Calculated properties

GaLiCs2H4F2 [C2/m, #12], substitutional titanium on the gallium site (TiGa), 1 in every 4 substituted / DFT-PBEsol / lattice constant a: 10.68 Å / lattice constant b: 6.080 Å / lattice constant c: 5.004 Å / mean distance from the doped site to its 4 nearest neighbours: 1.888 Å / change in volume per atom: 2.586 %
Pt2GeSi [Pmc2_1, #26] / DFT-PBEsol / lattice constant a: 3.658 Å / lattice constant b: 6.012 Å / lattice constant c: 5.659 Å / density: 13.10 g/cm³ / mean distance to the nearest neighbour: 2.435 Å / shortest distance between two atoms: 2.396 Å